formula  symmetry  system  theory  remark  result
W$_2$NbAl  P4$_2$/mmc  -  r²SCAN  doubtful  near-Fermi-level density of states (DOS, window half-width ≈ 0.2 eV) 0.443 states/eV per atom
PtGaSi  P4/nmm  -  GGA-PBEsol  -  near-Fermi-level density of states (DOS, window half-width ≈ 0.2 eV) 0.327 states/eV per atom; Drude plasma energy ħω_p averaged over directions 6.442 eV; intraband plasma energy for polarisation parallel to the basal plane 6.730 eV; bare c-axis plasma frequency ω$_p$,c 5.821 eV; orientation-averaged ρλ product 11.64 10⁻¹⁶ Ω m²; basal-plane resistivity scaling figure of merit (ρ$_{0λ}$) 10.67 10⁻¹⁶ Ω m²
HfPd$_6$Zn  P4/mmm  -  r²SCAN  -  near-Fermi-level density of states (DOS, window half-width ≈ 0.2 eV) 0.734 states/eV per atom
Y$_2$Au$_2$Ga  Cmmm  -  HSE  -  near-Fermi-level density of states (DOS, window half-width ≈ 0.2 eV) 0.446 states/eV per atom
Sc$_2$RuGa  P4/mmm  pressurized to 1.5 GPa  AM05  -  near-Fermi-level density of states (DOS, window half-width ≈ 0.2 eV) 0.405 states/eV per atom; ⟨v$_F$⟩ 5.093 10⁵ m/s
Ca2NiPd  Fm-3m  on the lattice of Ca2PtPd  r²SCAN  -  near-Fermi-level density of states (DOS, window half-width ≈ 0.2 eV) 0.405 states/eV per atom; spin polarisation in the vicinity of the Fermi level -21.74 %
Ag$_2$Ga$_5$Al  I4/mmm  -  HSE  -  near-Fermi-level density of states (DOS, window half-width ≈ 0.2 eV) 0.371 states/eV per atom
Ti$_3$Mn$_2$Fe  P4/mmm  -3% isotropic strain within the (001) plane  LDA  -  near-Fermi-level density of states (DOS, window half-width ≈ 0.2 eV) 0.856 states/eV per atom; highest spin moment of any atom 0.000 μ_B
RbMoSeO$_6$  P312  under uniaxial strain of +2% in the [11$\bar{2}$0] direction  AM05+U  -  near-Fermi-level density of states (DOS, window half-width ≈ 0.2 eV) 0.193 states/eV per atom
La$_2$InGa$_3$Al$_4$  Amm2  under uniaxial strain of +1.6% in the [001] direction  vdW-DF3-opt2  -  near-Fermi-level density of states (DOS, window half-width ≈ 0.2 eV) 0.492 states/eV per atom
Pd$_2$AuZn$_3$  P4/mmm  pressurized to 10 GPa  LAK  -  near-Fermi-level density of states (DOS, window half-width ≈ 0.2 eV) 0.286 states/eV per atom
Ag$_2$Pd$_3$Zn  P4/mmm  -  GGA-PBEsol  -  near-Fermi-level density of states (DOS, window half-width ≈ 0.2 eV) 0.315 states/eV per atom; arithmetic mean of the Voigt and Reuss shear moduli 47.49 GPa; Young's modulus E in the Hill approximation 129.5 GPa; elastic constant C$_{11}$ 209.5 GPa; elastic constant C$_{12}$ 111.7 GPa; elastic constant C$_{13}$ 150.4 GPa
Mn2CoSn  F-43m  -1% biaxial strain in the (111) plane  GGA-PBEsol  doubtful  near-Fermi-level density of states (DOS, window half-width ≈ 0.2 eV) 1.035 states/eV per atom; ⟨v$_F$⟩ 1.028 10⁵ m/s; spin polarisation in the vicinity of the Fermi level 88.21 %; highest spin moment of any atom 2.917 μ_B; strain-induced change in total energy 2.589 meV per atom; average in-plane stress (σ$_{xx}$ + σ$_{yy}$)/2 (tensile > 0) -3.435 GPa
V$_3$Mo$_2$  R$\bar{3}$m  -  HSE  -  near-Fermi-level density of states (DOS, window half-width ≈ 0.2 eV) 0.555 states/eV per atom
PdPt5  C2/m  -  LDA  -  near-Fermi-level density of states (DOS, window half-width ≈ 0.2 eV) 1.815 states/eV per atom
LaPdGe$_2$Si  I4mm  -  rev-vdW-DF2  -  near-Fermi-level density of states (DOS, window half-width ≈ 0.2 eV) 0.270 states/eV per atom
Hf2Nb2CN3  P-3m1  -  WC  -  near-Fermi-level density of states (DOS, window half-width ≈ 0.2 eV) 0.329 states/eV per atom
Mn$_2$GaBi$_3$  P$\bar{4}$m2  -  r²SCAN  -  near-Fermi-level density of states (DOS, window half-width ≈ 0.2 eV) 0.522 states/eV per atom; spin polarisation in the vicinity of the Fermi level -32.97 %; highest spin moment of any atom 4.168 μ_B
BaNiPF  P4/nmm  -  LDA  -  near-Fermi-level density of states (DOS, window half-width ≈ 0.2 eV) 0.419 states/eV per atom
Mn$_2$CoGe  F$\bar{4}$3m  strained +1.5% in shear between [110] and [001]  GGA-PBEsol  doubtful  near-Fermi-level density of states (DOS, window half-width ≈ 0.2 eV) 0.831 states/eV per atom; ⟨v$_F$⟩ 1.247 10⁵ m/s; spin polarisation in the vicinity of the Fermi level 97.34 %; highest spin moment of any atom 2.633 μ_B; strain-induced change in total energy 1.144 meV per atom; σ$_{shear}$ 2.184 GPa
Zr2SnN  R3m  -  LDA+SOC  -  near-Fermi-level density of states (DOS, window half-width ≈ 0.2 eV) 0.404 states/eV per atom; ⟨v$_F$⟩ 5.951 10⁵ m/s
Ti3Zr  Pmm2  -  TPSS  -  near-Fermi-level density of states (DOS, window half-width ≈ 0.2 eV) 1.139 states/eV per atom; ⟨v$_F$⟩ 2.383 10⁵ m/s
MgLaCd$_2$  Fm$\bar{3}$m  -  LDA  -  near-Fermi-level density of states (DOS, window half-width ≈ 0.2 eV) 0.415 states/eV per atom; ⟨v$_F$⟩ 7.070 10⁵ m/s
Ge$_2$Si$_3$C$_3$  P3m1  strained +1.5% in shear between [11$\bar{2}$0] and [1$\bar{1}$00]  r²SCAN+SOC  -  near-Fermi-level density of states (DOS, window half-width ≈ 0.2 eV) 0.207 states/eV per atom; strain-induced change in total energy 1.029 meV per atom; σ$_{shear}$ 1.701 GPa
Mg$_2$Y$_3$Li  P4/mmm  -  r²SCAN+rVV10  -  near-Fermi-level density of states (DOS, window half-width ≈ 0.2 eV) 1.145 states/eV per atom
Zn$_3$Al  C2/m  -2% isotropic strain within the (010) plane  r²SCAN+D4  -  near-Fermi-level density of states (DOS, window half-width ≈ 0.2 eV) 0.257 states/eV per atom; ⟨v$_F$⟩ 14.03 10⁵ m/s
Mn$_2$N  P6$_3$/mmc  +1.2% isotropic strain within the (0001) plane  TPSS  -  near-Fermi-level density of states (DOS, window half-width ≈ 0.2 eV) 0.867 states/eV per atom; strain-induced change in total energy 4.567 meV per atom; average in-plane stress (σ$_{xx}$ + σ$_{yy}$)/2 (tensile > 0) 7.065 GPa
MoGeSi  I4mm  -  rev-vdW-DF2  -  near-Fermi-level density of states (DOS, window half-width ≈ 0.2 eV) 0.150 states/eV per atom; ⟨v$_F$⟩ 4.242 10⁵ m/s
ZrAuZn$_4$  P6/mmm  -  HSE  -  near-Fermi-level density of states (DOS, window half-width ≈ 0.2 eV) 0.331 states/eV per atom
HfNi$_6$Sn  P$\bar{6}$m2  -  r²SCAN+rVV10  -  near-Fermi-level density of states (DOS, window half-width ≈ 0.2 eV) 0.440 states/eV per atom
ZrSe$_2$  R3m  in the MoSe$_2$ lattice  r²SCAN  -  near-Fermi-level density of states (DOS, window half-width ≈ 0.2 eV) 0.283 states/eV per atom; ⟨v$_F$⟩ 2.668 10⁵ m/s
Hf$_2$ZnN  P6$_3$/mmc  -  r²SCAN  -  near-Fermi-level density of states (DOS, window half-width ≈ 0.2 eV) 0.362 states/eV per atom